Simulation summary

formula & system & theory & remark & Huang Rhys factor (charge +1, from the geometry of charge 0) & effective phonon energy (charge +1, along the +1/0 configuration coordinate) [meV] & effective phonon energy (charge 0, along the +1/0 configuration coordinate) [meV] \\
\hline
beta-gallium sesquioxide & N–vacancy defect pair (NO–VO), on O bonded to 3 Ga at 1.91 Å on average and O bonded to 4 Ga at 2.01 Å on average, magnetization 0 μB per cell at charge +1 and 1 μB per cell at charge 0, not the lowest-energy form at charge +1 & DFT-r2SCAN & one charge is never the lowest (negative U); one vibration describes it poorly; such values missed their lab check & 84 & 17 & 23 \\